When SnS (phase not stated) is measured, the band gap is 1.1 eV (indirect, bulk). Within PBE0@PBE, TlI-type SnS is found to have a theoretical band gap of 1.20 eV. Within PBE, tetragonal SnSiO₄ [I4₁/amd, No. 141] is found to have a theoretical band gap of 2.33 eV. Within LDA (VWN), Pd2In2Bi [P3m1] is found to have a theoretical band gap of 0.00 eV. hexagonal Na₂SeO [P6̄m2, No. 187] (at 2.5 GPa) was studied in HSE06@PBE, where its theoretical band gap equals 1.29 eV. An atomically thin sheet of Sn₃CuO₄ (+1.5% uniaxial strain in its plane, at right angles to a shortest lattice vector) was studied in PBEsol, where its theoretical band gap equals 0.00 eV. In the lab, BN (hexagonal, P63/mmc) shows a band gap of 6.4 eV (approximate). Within GW (G₀W₀@PBE), w-BN is found to have a theoretical band gap of 6.72 eV. tetragonal InCaRbP₂ [P4̄m2, No. 115] (+2.4% biaxial strain in the (001) plane, other dimensions held) was studied in GW (G₀W₀@PBE), where its theoretical band gap equals 1.43 eV. orthorhombic PbRb₂O₃ [Cmcm, No. 63] was studied in PBEsol, where its theoretical band gap equals 1.31 eV. tetragonal Th₂AsN₂ [I4/mmm, No. 139] (at 2 GPa) was studied in r2SCAN+rVV10, where its theoretical band gap equals 0.00 eV. Measurements on SiO2 (hexagonal, P3121) find a band gap of 8.9 eV (direct). Within r2SCAN+D3(BJ), SiO2 [P6222] is found to have a theoretical band gap of 6.31 eV. Within PBEsol, VNbN2 [P3m1] (at 10 GPa) is found to have a theoretical band gap of 0.00 eV. Within B3LYP, monoclinic AlIn₂PAs₂ [Cm, No. 8] is found to have a theoretical band gap of 2.03 eV.